r2SCAN+rVV10 run on bare monoclinic HfO2 (-111) slab, band of the symmetric C-H stretch of CH3 bonded to N (the higher in wavenumber of 2 such; 2 modes per cell) at the reacting site after the step SiMe2(NMe2)2 → SiMe2(NMe2)* + NMe2*, computational cell 1.3 nm² in area (remark: such values missed their lab check in r2SCAN+rVV10; the product may have lower forms) finished: lowest harmonic frequency in the band = 2979 cm-1, highest harmonic frequency in the band = 2990 cm-1
r2SCAN+rVV10 run on Si(111), with one OH on each top Si atom, band of the antisymmetric Si-C stretch of CH3 bonded to Si (mixed with the rock of CH3 bonded to Si; 2 modes per cell) at the reacting site after the step O-H* + SiMe3(NMe2) → O-SiMe3* + HNMe2, 1.2 nm² cell (remark: an idealized termination; the product may have lower forms) finished: lowest harmonic frequency in the band = 687 cm-1, highest harmonic frequency in the band = 692 cm-1
r2SCAN+rVV10 run on (0001)-oriented α-Al2O3 with a hydroxylated surface (15.3 bridging OH sites/nm²), band of the skeletal bend at C bonded to O and Ru (mixed with the skeletal bend at Ru bonded to six C and O; the 2nd highest in wavenumber of 3 such; 2 modes per cell) at the reacting site after the step Ru(dmbd)(CO)3 → Ru(dmbd)(CO)2* + CO (dmbd = 2,3-dimethylbutadiene), computational cell 1.4 nm² in area (remark: such values missed their lab check in r2SCAN+rVV10; the product may have lower forms; less sure, as it couples to atoms that were held) finished: lowest harmonic frequency in the band = 496 cm-1, highest harmonic frequency in the band = 521 cm-1
r2SCAN+rVV10 run on α-cristobalite SiO2(101) with 4.9 single silanols per nm², band of the rock of CH3 bonded to Si (mixed with the antisymmetric Si-C stretch of CH3 bonded to Si; the 2nd highest in wavenumber of 3 such; 2 modes per cell) at the reacting site before the step O-SiMe3* + SiH2(NEt2)2 → O-SiH2(NEt2)* + SiMe3(NEt2) (earlier: SiMe3(NMe2) binds at O-H and loses NMe2 as HNMe2), 1.6 nm² cell (remark: such values missed their lab check in r2SCAN+rVV10) finished: lowest harmonic frequency in the band = 758 cm-1, highest harmonic frequency in the band = 767 cm-1
r2SCAN+rVV10 run on TiN(111) (1 ML NH on the next-layer N sites), band of the N-H stretch of weakly hydrogen-bonded NH bonded to three Ti (4 modes per cell) at the reacting site after the step N-H* + MoO2Cl2 → N-MoO2Cl* + HCl, computational cell 0.9 nm² in area (remark: such values missed their lab check in r2SCAN+rVV10; an idealized termination; the product may have lower forms) finished: lowest harmonic frequency in the band = 3458 cm-1, highest harmonic frequency in the band = 3471 cm-1
r2SCAN+rVV10 run on β-Si3N4(0001) with 6.0 NH2 and 6.0 NH per nm², band of the rock of NH2 bonded to Si (mixed with the bend of CH bonded to two C and Ru; 2 modes per cell) at the reacting site after the step N-H* + RuCp2 → N-Ru(C5H5)* + CpH, 1.5 nm² cell (remark: such values missed their lab check in r2SCAN+rVV10; the product may have lower forms) finished: lowest harmonic frequency in the band = 902 cm-1, highest harmonic frequency in the band = 915 cm-1, harmonic IR band position for out-of-plane polarization = 914 cm-1, harmonic wavenumber ν̃ probed by an in-plane electric field = 909 cm-1
r2SCAN+rVV10 run on otherwise H-terminated Ge(110), band of the bend of GeH bonded to three Ge (4 modes per cell) beside the reacting site before the step H2S(g) → SH* + H* (at two bonded surface atoms (bare Ge and bare Ge)), computational cell 1.4 nm² in area finished: lowest harmonic frequency in the band = 569 cm-1, highest harmonic frequency in the band = 580 cm-1
r2SCAN+rVV10 run on pristine Rh(111) slab, band of the rock of CH3 bonded to Al (mixed with the Al-C stretch of CH3 bonded to Al; 2 modes per cell) at the reacting site before the step Cl* + AlMe2* → AlMe2Cl (earlier: AlMe2Cl monomer dissociates at its bond to Cl), computational cell 1.0 nm² in area (remark: such values missed their lab check in r2SCAN+rVV10) finished: lowest harmonic frequency in the band = 618 cm-1, highest harmonic frequency in the band = 652 cm-1
r2SCAN+rVV10 run on pristine Ru(0001) slab, band of the rock of CH3 bonded to N (mixed with the antisymmetric N-C stretch of CH3 bonded to N; the 3rd highest in wavenumber of 3 such; 2 modes per cell) at the reacting site before the step NMe2* → MeN=CH2* + H* (earlier: NMe2 is adsorbed alone), computational cell 1.0 nm² in area (remark: such values missed their lab check in r2SCAN+rVV10) finished: lowest harmonic frequency in the band = 1039 cm-1, highest harmonic frequency in the band = 1063 cm-1